Calculated properties

β-trisilicon tetranitride in P63/m, #176, arsenic substitutional on silicon (As(Si)), N↑ − N↓ equivalent to 1 μB at q = 0 and 0 μB at q = -1, higher-lying local minimum at q = 0 / HSE06 (remark: it has rearranged away from the named sites; one charge is never the lowest (negative U); such values missed their lab check) / emission linewidth at 0 K for electron capture by the 0 charge state: 0.68 eV / full width at half maximum of the emission band at 0 K for hole capture at charge -1: 0.63 eV
clean Mo(110), tricarbonyl(trimethylenemethane)ruthenium adsorbed, 10 Pa gas pressure, 1.12 nm² cell / transition-state theory on rev-vdW-DF2//r²SCAN+rVV10 (remark: this method missed its lab check on desorption; the adsorbed molecule has a nearly broken bond) / base-10 logarithm of the equilibrium fractional coverage of the intact adsorbate at 250 °C, without reactions: 0.0
the reaction CH2CHC* → CHCHC* + H* on Al-terminated RuAl(100) / harmonic transition-state theory on RPBE//rev-vdW-DF2 / decadic logarithm of the forward rate coefficient in s⁻¹ at 200 °C: 0.0 / decadic logarithm of the forward rate coefficient in s⁻¹ at 300 °C: 2.3 / decadic logarithm of the forward rate coefficient in s⁻¹ at 400 °C: 3.9 / log10 of the reverse rate constant in s⁻¹ at 300 °C, per site at unit coverages: 5.2
gaseous n-Si4H10, name: tetrasilane / binary-encounter-Bethe (BEB) theory on Hartree-Fock orbitals with an ωB97M-V threshold (remark: not checked against measurements) / electron kinetic energy at the ionisation cross-section peak (E_peak): 58 eV
alpha-quartz SiO2 in P3221, Ir on Si's site, with the pure elements as reservoirs / HSE06 (remark: a hybrid suits this metal reservoir poorly; not checked against measurements) / formation energy E_f of the defect with charge -2 for a Fermi level at the top of the valence band: 21.17 eV / formation energy E_f of the defect with charge -3 for a Fermi level at the top of the valence band: 28.34 eV / formation energy E_f of the defect with charge -4 for a Fermi level at the top of the valence band: 35.77 eV
amorphous multicomponent oxide with In, Ga and Zn cations in a mole ratio of 2:1:1, O atom (bonded to 1 In, 1 Ga and 1 Zn; to 2 In, 1 Ga and 1 Zn without the defect; 3.49 Å from the defect) at interstitial H (charge +1; as a hydroxyl; nearest metals Zn at 2.3 Å, Zn at 2.3 Å, In at 2.6 Å, Ga at 2.8 Å and In at 3.0 Å) / HSE06 on r²SCAN geometries (remark: such values missed their lab check; a learned potential made the glass; the sign means little, as η is near 1) / ¹⁷O NMR quadrupolar coupling parameter C_Q: -4.11 MHz
gaseous C2H3, name: vinyl radical / ωB97M-V//ωB97X-D3(BJ) / energy of the relaxed cation relative to the cation at the neutral geometry: -0.92 eV / change in anion energy upon geometry optimization from the neutral structure: -0.52 eV
SiC in F-43m, coherent twin boundary on (111), a rotation twin, under 2% compressive biaxial strain in the plane, repeated every 36 Å / HSE06 on r²SCAN geometries (remark: not checked against measurements; a shift away from the gap comes only from the repetition; not converged with the faults' spacing) / calculated bandgap narrowing: -0.057 eV / ΔEv relative to the perfect crystal: 0.017 eV / CBM shift relative to the perfect crystal: 0.074 eV
monoclinic indium gallium zinc oxide in P2/m, #10, fluorine–hydrogen defect pair (F(i)–H(i)), cation-ordered structure, total magnetic moment 1 μB for q = +1 and 0 μB for q = 0 / r2SCAN (remark: the same atoms are lower as another defect; one charge would lose its carrier to a band; the carrier changes its orbital on the way; such barriers missed their lab check, and real ones can be far lower) / classical barrier for electron capture at charge state +1 (configuration-coordinate diagram): 0.11 eV
GaSb in F-43m, interstitial Cu at the antiphase boundary on (110), charge +1, relative to its lowest site in the bulk / r²SCAN (VASP) (remark: not checked against measurements) / segregation energy at a site with 3 gallium and 3 antimony neighbours, 8.7 Å from the fault centre: 0.015 eV
Ni(110) surface carrying 8.8 adsorbed hydrogen atoms per nm², with no termination before adsorption, reaction 1/2 H2(g) → H(surface), 0.68 nm² surface cell / RPBE//r²SCAN+rVV10 (remark: r2SCAN+rVV10 missed its lab check; its electronic state is in doubt) / average ΔE of reaction over the coverage range from zero to the present coverage: -0.23 eV / interval-averaged reaction energy (coverage from 5.9/nm² to the current coverage): -0.19 eV
monoclinic hafnium zirconate in Pc, #7, missing zirconium atom (v(Zr)), polar orthorhombic phase, Hf and Zr in alternate (001) planes, charge -1, spin 1/2, about C1 symmetry, nucleus: O with 1 O at 1.32 Å, 1 Zr at 2.29 Å and 1 Hf at 2.38 Å, 1.32 Å from the atom with the most spin / r²SCAN on HSE06 geometries (remark: the state is in doubt; in a test radical the isotropic part was over 25% off the all-electron value) / isotropic ¹⁷O HFCC: -54.5 MHz / axial component of the ¹⁷O hyperfine tensor, (A∥ − A_iso)/2: -60.3 MHz
Rh in Fm-3m, free-standing 1.1 nm thick (111) film, 5 atomic layers / r2SCAN (remark: magnetic here, unlike the bulk, perhaps spuriously; functionals differ widely on its moments) / maximum atomic magnetic moment: 0.29 μB / minimum local magnetic moment (negative if antiparallel to the largest): -0.29 μB / signed sum of atomic magnetic moments in the 5-atom cell: 0.00 μB
Ti at the hcp Ru Σ13 (31-40)[0001] symmetric tilt boundary, on a Ru site at a distance of 2.2 Å from the grain boundary plane, 1 solute atom per 0.83 nm² of boundary / r2SCAN (remark: this method missed its lab check) / ΔE_seg (bulk Ru substitutional reference, negative = exothermic segregation): -0.37 eV
w-GaN:(Mg,O) with Mg substituting 4.17% of cations and O substituting 4.17% of anions, zero stress, one Ga46Mg2N46O2 special quasirandom structure (SQS) / r2SCAN (remark: not checked against measurements) / basal-plane static dielectric constant at fixed strain: 9.54 / static dielectric constant parallel to c at constant strain, ε∥^S: 10.67
cubic titanium(III) nitride in Fm-3m, #225, under [221] uniaxial tensile stress / r2SCAN (remark: past the first instability in r2SCAN) / ρv² of the slowest elastic wave at 15% elongation: 48.2 GPa / ρv² of the slowest elastic wave at 22.5% elongation: -3.0 GPa
isolated neutral C–Cs atom pair, lowest-energy electronic solution found, vs. two non-interacting atoms / scalar-relativistic LDA (remark: not checked against measurements) / pair potential V(r) at r = 1 Å: 66.78 eV / pair potential V(r) at r = 1.1 Å: 42.23 eV / pair potential V(r) at r = 1.2 Å: 26.23 eV / pair potential V(r) at r = 1.3 Å: 16.00 eV / pair potential V(r) at r = 1.4 Å: 9.508 eV / pair potential V(r) at r = 1.5 Å: 5.377 eV
amorphous multicomponent oxide with In, Ga and Zn cations in a mole ratio of 1:3:2, Zn atom (bonded to 4 O; 3.99 Å from the defect) at an O vacancy (charge +2; the missing O was bonded to 1 In, 1 Ga and 1 Zn; nearest metals Zn at 2.4 Å, In at 2.9 Å, Ga at 3.2 Å, Ga at 3.3 Å and Ga at 3.4 Å) / r2SCAN (remark: such values missed their lab check; a learned potential made the glass) / QCC C_Q for Zn-67: 37.1 MHz / quadrupolar asymmetry parameter ηQ: 0.37
9-cation-layer free-standing (210) slab of NaCl-type MgO (Fm-3m), before adsorption / PBEsol on r²SCAN+rVV10 geometries (remark: not checked against measurements) / surface energy σ (mean of both faces): 1.75 J/m^2 / energy relative to the bulk rock salt (Fm-3m) phase: 474.6 meV per cation / magnitude of the vacuum-level offset between the two faces: 0.00 eV
bare CoSi2(111), ending in a Si-Co-Si trilayer, O atom (bonded to N, and to Si of the surface) of intact adsorbed NO, coverage 0.91 per nm² / RPBE ΔSCF on r²SCAN+rVV10 geometries (remark: not checked against measurements) / O 1s binding energy shift relative to O bonded to 2 H in gas-phase H2O, with the work function of the adsorbate-free surface added: -3.67 eV
O2_i molecule in a-In-Ga-Zn-O at an In:Ga:Zn atomic ratio of 2:1:3, at a site beside a void where it rests at charge 0 as a triplet O2 molecule, with O bonded to Zn at 2.39 Å, and O bonded to Zn at 2.20 Å, Zn at 2.35 Å, Fermi level at the conduction band minimum, against O2 gas / HISS (remark: a learned potential made the glass; not checked against measurements, and a related check on crystals missed; without dispersion; one site in one model) / defect formation energy, q = 0: 1.56 eV / defect formation energy, q = -1: 0.38 eV / defect formation energy, q = -2: -0.95 eV
tetragonal moly disilicide in I4/mmm, #139, vacancy-mediated nickel diffusion, substitutional on the Si site, paired with V_Si / RPBE on r²SCAN geometries (remark: not checked against measurements; activation energies built on it missed their lab check) / migration energy in the (001) plane: 0.29 eV / upper bound on the migration barrier for three-dimensional diffusion: 2.00 eV / highest transition-state energy among the impurity hops, referenced to the ground-state impurity–vacancy complex: 0.15 eV
wurtzite aluminium nitride in P63mc, #186, chlorine substitutional on nitrogen (Cl(N)), charge -1, spin 1/2, about Cs symmetry, nucleus: Al with 3 N at 1.89 to 1.99 Å and 1 Cl at 2.31 Å, with the most spin / DD-PBE0 on HSE06 geometries (remark: the isotropic part lacks core polarization) / ²⁷Al isotropic hyperfine coupling constant: 69.1 MHz / ²⁷Al anisotropic hyperfine constant b (A∥ = a + 2b): 11.2 MHz
clean GaP(001)-(2×4) in the mixed-dimer model, reaction As2(g) → As2* (adsorption of a growth species), 2.36 nm² surface cell / rev-vdW-DF2//r²SCAN+rVV10 (remark: not checked against measurements; a bond of the slab itself opens) / energy change on adsorption ΔE: -3.27 eV
cubic copper in Fm-3m, #225, Ag on Cu's site at the 1/2⟨110⟩ 60° dislocation, 1/2⟨110⟩(111) slip system, dislocation line along ⟨110⟩, one defect every 7.6 Å along the dislocation / PBEsol / dNN(Ag) at the dislocation core: 2.53 Å / Löwdin atomic charge of Ag at the dislocation core: 0.20 e / lowest-energy site to core center distance: 3.5 Å / ΔV/V (Voronoi) of its most favorable site in the clean core: 5.9 %
cubic strontium titanium trioxide, ruthenium substitutional on strontium (Ru(Sr)) / r2SCAN (remark: this charge state isn't settled) / shortest Ru–O separation, defect charge +4: 1.64 Å / distance of the Ru atom from the lattice site, charge +4: 0.95 Å / shortest Ru–O separation, defect charge +2: 1.92 Å / distance of the Ru atom from the lattice site, charge +2: 1.03 Å
wurtzite zinc monoxide in P63mc, #186, tin–vacancy defect pair (Sn(Zn)–v(Zn)), charge +1, spin 1/2, about C1 symmetry, nucleus: O with 4 Zn at 1.96 to 1.99 Å, 3.0 Å from the atom with the most spin / r²SCAN on HSE06 geometries / electric quadrupole interaction constant eQV_zz/h of O-17: -0.68 MHz / integrated spin magnetization in the atom's Voronoi volume: 0.045 electrons
substitutional magnesium at the Zr site in the 180° polarization domain wall lying on (010) in Pca2_1 ZrO2, Pbca-type wall (tetragonal X2⁻ mode changes sign, polar layers in register), net charge -2, defect at fractional position (0, 0, 0) of the nonpolar parent, wall area 54 Å² per defect / HSE06 on r²SCAN+rVV10 geometries (remark: not checked against measurements; uncorrected for its images' field, which can attract the wall) / defect-to-DW binding energy (positive means attraction): 0.045 eV / abs(ΔE) between the two domains: 0.001 eV
zincblende AlN with 16.7% B cation substitution, zero stress, one Al40B8N48 special quasirandom structure (SQS) / PBEsol (remark: the same calculation in HSE06 missed its lab check) / calculated bandgap (counting any defect levels): 3.01 eV
gaseous AlMe(NHtBu), name: (tert-butylamido)(methyl)aluminium / PBE0-D3(BJ)//ωB97X-D3(BJ) (remark: not checked against measurements) / ionization energy without geometry relaxation: 7.06 eV / adiabatic ionization energy (AIE): 5.87 eV / vertical electron affinity: 0.54 eV / AEA: 0.87 eV / vertical detachment energy of the anion: 1.14 eV
yttrium-doped Hf0.5Zr0.5O2 in the polar Pca2_1 phase, Y on 6.25% of cation sites with compensating V_O on 1.56% of O sites, (111) epitaxial film, -2% biaxial strain, alloy modeled by one Hf15Zr15Y2O63 SQS / HSE06 on r²SCAN+rVV10 geometries (remark: not checked against measurements) / calculated bandgap (counting any defect levels): 4.87 eV
Rh2P in Fm-3m / PBEsol + Boltzmann transport (remark: the same calculation in r2SCAN missed its lab check) / intrinsic (phonon-limited) resistivity ρ at 295 K: 3.80 μΩ·cm / intrinsic (phonon-limited) resistivity ρ at 373 K: 4.96 μΩ·cm / intrinsic (phonon-limited) resistivity ρ at 673 K: 9.30 μΩ·cm